crystal & symmetry & case & functional & remark & highest zone-center phonon frequency [cm-1] \\
\hline
AlGaN2 & P4/mmm & -0.5% uniaxial strain along [110] & PBE+D3(BJ) & without LO-TO splitting & 647 \\